Calculated properties

CoRhNi2Cu3 (space group P21/m) by DFT (PBEsol) → density of states within about 0.4 eV of the Fermi level 0.992 states/eV per atom, spin polarisation near the Fermi level -45.41 %, largest spin moment on one atom 1.518 μB, energy of mixing from Co2Ni2Cu3 and Rh2Ni2Cu3 in the R-3m structure -3.598 meV/atom
MgIr$_{4}$Zn$_{2}$Ga intermetallic (space group #123), Si on the Ga site (Si$_{Ga}$), 1 in 4 by GAM → density of states within about 0.4 eV of the Fermi level 0.529 states/eV per atom
TaMoAs2 (space group P-3m1) by r2SCAN meta-GGA → density of states within about 0.4 eV of the Fermi level 0.426 states/eV per atom
Ru2Ni3CuAl6 (space group P4mm), neutral Cu-on-Ru antisite (site 2 of 2), 48-atom cell by DFT (PBEsol) → density of states within about 0.4 eV of the Fermi level 0.376 states/eV per atom
Zr$_{6}$CoIn$_{2}$ intermetallic (space group #189), Sc on the Zr site (Sc$_{Zr}$) (13-fold site), 1 in 18 by HSE06 hybrid DFT → density of states within about 0.4 eV of the Fermi level 0.765 states/eV per atom
La2Ir3PtSn4 (space group P-4m2) by BEEF-vdW → density of states within about 0.4 eV of the Fermi level 0.678 states/eV per atom
Li$_{4}$PtO$_{4}$ (lithium platinum oxide) (space group #87) by r2SCAN meta-GGA (remark: doubtful: a missing or small moment may come from starting with too little spin, or none) → density of states within about 0.4 eV of the Fermi level 0.682 states/eV per atom
D022 tantalum trialuminide, W on the Ta site (W$_{Ta}$), 1 in 9 by r2SCAN meta-GGA → density of states within about 0.4 eV of the Fermi level 0.175 states/eV per atom
CoPdSb$_{2}$ (cobalt palladium antimonide) (space group #164), neutral Co on the Sb site (Co$_{Sb}$), 36-atom cell by DFT (PBEsol) → density of states within about 0.4 eV of the Fermi level 0.659 states/eV per atom, spin polarisation near the Fermi level -10.04 %, net spin moment of the cell 2.8 μB, largest spin moment on one atom 1.901 μB
L12 AgPt$_{3}$ (space group #221), Sc on the Ag site (Sc$_{Ag}$), 1 in 8 by OFR2 → density of states within about 0.4 eV of the Fermi level 0.831 states/eV per atom
HfTi$_{4}$C$_{5}$ (hafnium titanium carbide) (space group #166), neutral vacancy on the Ti sublattice (V$_{Ti}$) (site 2 of 2), 40-atom cell by DFT (PBEsol) → density of states within about 0.4 eV of the Fermi level 0.262 states/eV per atom
Ta$_{2}$WCo$_{9}$ intermetallic (space group #123), neutral vacancy on the Ta sublattice (V$_{Ta}$), 48-atom cell by DFT (PBEsol) → density of states within about 0.4 eV of the Fermi level 1.151 states/eV per atom, spin polarisation near the Fermi level -4.79 %, net spin moment of the cell 2.366 μB, largest spin moment on one atom 0.328 μB
BaSbAs (space group #11) by r²SCAN+SOC → density of states within about 0.4 eV of the Fermi level 0.298 states/eV per atom
Mg$_{2}$YAg intermetallic (space group #63), neutral Ag on the Mg site (Ag$_{Mg}$), 32-atom cell by DFT-LDA → density of states within about 0.4 eV of the Fermi level 0.627 states/eV per atom
Mg4IrRhGe2 (space group P-6m2), Si substituting for Ge (next to 3 Ir), 1 in 8 by DFT (PBEsol) (remark: doubtful) → density of states within about 0.4 eV of the Fermi level 0.274 states/eV per atom
Ta3B4 (space group Immm) by DFT-LDA → density of states within about 0.4 eV of the Fermi level 0.274 states/eV per atom
MnPt$_{2}$Ag intermetallic (space group #123), neutral Ag on the Mn site (Ag$_{Mn}$), 32-atom cell by DFT (PBEsol) → density of states within about 0.4 eV of the Fermi level 0.648 states/eV per atom, spin polarisation near the Fermi level 1.62 %, net spin moment of the cell 4.124 μB, largest spin moment on one atom 3.496 μB
CuCaBN (space group #129), Cd on the Ca site (Cd$_{Ca}$), 1 in 8 by r2SCAN meta-GGA → density of states within about 0.4 eV of the Fermi level 0.254 states/eV per atom
LaIr$_{2}$Ga$_{2}$ intermetallic (space group #139), Pb on the Ga site (Pb$_{Ga}$), 1 in 10 by r2SCAN meta-GGA → density of states within about 0.4 eV of the Fermi level 0.429 states/eV per atom
Ta$_{3}$NbCo$_{8}$ intermetallic (space group #115), neutral vacancy on the Ta sublattice (V$_{Ta}$) (next to 12 Co and 4 Ta), 24-atom cell by r²SCAN+rVV10 → density of states within about 0.4 eV of the Fermi level 1.046 states/eV per atom, spin polarisation near the Fermi level -13.88 %, net spin moment of the cell 23.81 μB, largest spin moment on one atom 1.603 μB
modified-fluorite ruthenium dioxide, Bi on the Ru site (Bi$_{Ru}$), 12.5% Bi by r2SCAN meta-GGA → density of states within about 0.4 eV of the Fermi level 0.561 states/eV per atom
Ta$_{4}$NbW$_{11}$ intermetallic (space group #115), Hf on the W site (Hf$_{W}$) (site 2 of 7), 4.55% Hf by r²SCAN+SOC → density of states within about 0.4 eV of the Fermi level 0.529 states/eV per atom
TaWMo$_{4}$Al$_{2}$ intermetallic (space group #166) by HSE06 hybrid DFT → density of states within about 0.4 eV of the Fermi level 0.789 states/eV per atom
Magnéli phase Ti$_{5}$O$_{9}$, Zr on the Ti site (Zr$_{Ti}$) (site 6 of 6), 1 in 10 by r2SCAN meta-GGA → density of states within about 0.4 eV of the Fermi level 0.397 states/eV per atom, spin polarisation near the Fermi level 67.37 %, net spin moment of the cell 3.997 μB, largest spin moment on one atom 0.358 μB
BaPd2Al (space group R-3m), neutral Ba vacancy, 52-atom cell by HSE12 → density of states within about 0.4 eV of the Fermi level 0.372 states/eV per atom
Y4GaTeSe2 (space group P2/m) by HSE06 hybrid DFT → density of states within about 0.4 eV of the Fermi level 0.313 states/eV per atom
BaAu$_{12}$ intermetallic (space group #12), Cd on the Au site (Cd$_{Au}$) (site 2 of 3), 1 in 24 by TM → density of states within about 0.4 eV of the Fermi level 0.261 states/eV per atom
NbPt$_{7}$ intermetallic (space group #12), neutral Nb on the Pt site (Nb$_{Pt}$) (next to 2 Nb and 10 Pt), 32-atom cell by HSE06 hybrid DFT → density of states within about 0.4 eV of the Fermi level 0.526 states/eV per atom
Fe$_{4}$Pd$_{3}$Ni intermetallic (space group #139) by HSE06 hybrid DFT → density of states within about 0.4 eV of the Fermi level 0.421 states/eV per atom, spin polarisation near the Fermi level -51.42 %, largest spin moment on one atom 3.357 μB
Y$_{5}$LaAsP$_{5}$ (space group #1) by BEEF-vdW → density of states within about 0.4 eV of the Fermi level 0.113 states/eV per atom
Au$_{14}$CuGe (gold copper germanide) (space group #38) by DFT (PBEsol) → density of states within about 0.4 eV of the Fermi level 0.323 states/eV per atom
Ti3NiGe2Si2 (space group Pm), Ag substituting for Ni, 1 in 4 by DFT (PBEsol) → density of states within about 0.4 eV of the Fermi level 0.565 states/eV per atom